Calculations on HgZnCoF₆ [P3̄1c] with r²SCAN+U shifted to the HSE06 gap yield a refractive index at long wavelengths of 1.63, an electronic permittivity of 2.65, a refractive index at 589 nm of 1.66, a birefringence at long wavelengths of 0.016, a birefringence at 589 nm of 0.018 and an onset of direct absorption at 1 per μm of 3.70 eV. Calculations on α-Ca(BH4)2 [Fddd] with r²SCAN shifted to the HSE06 gap yield a refractive index at long wavelengths of 1.61, an electronic permittivity of 2.61, a refractive index at 589 nm of 1.64, a birefringence at long wavelengths of 0.023, a birefringence at 589 nm of 0.026 and a Abbe number of 43.